DFT results

A neutral Al-site vacancy (V(Al)) (site 2 of 2) in Al3Sn (I4/mmm) (32 atoms/cell) was studied in PBE (remark: doubtful), where its electronic density of states near the Fermi level (within about 0.4 eV) equals 0.475 states/eV per atom.
Within HSEsol, Pd3PtSe4S4 (P-1) (remark: doubtful: the step to a band edge, which was taken from another method's bands, may not hold here) is found to have a calculated band-gap energy of 0.51 eV.
Within r²SCAN+D3(BJ), Au3Li (Pm-3m) is found to have an average vF of 8.647 10⁵ m/s.
A neutral Na-site vacancy (V(Na)) in Na2H (P-3m1) (27 atoms/cell) was studied in r2SCAN, where its electronic density of states near the Fermi level (within about 0.4 eV) equals 0.160 states/eV per atom.